Calculated properties

With HSE06 on r²SCAN geometries, we obtain for a Ga atom (bonded to 4 O; 3.72 Å from the defect) at interstitial H (charge -1; as H on metal; nearest metals In at 1.8 Å, Zn at 2.1 Å, In at 2.8 Å, Ga at 3.1 Å and Zn at 3.3 Å) in amorphous InGaZnO4 (cooled at 270 K/ps) (remark: such values missed their lab check; a learned potential made the glass; usually not the lowest form at this charge; includes a lasting rearrangement of the glass) a quadrupole coupling C_Q of ⁷¹Ga of 18.0 MHz.